DFT results

Ba4Mg (C2/m), (20-1) surface; r²SCAN; molecular NH3 adsorption energy (DFT, r2SCAN): -0.58 eV
BaCaTi2O6 (Pmm2); r²SCAN; elastic shear modulus: 67 GPa; Young's modulus: 169 GPa
Mg2Au (013) (Pnma, #62); r²SCAN; γ_surf: 0.9 J/m^2
calcium ferrite-type magnesium aluminium oxide; r²SCAN; calculated electronic band gap: 6.2 eV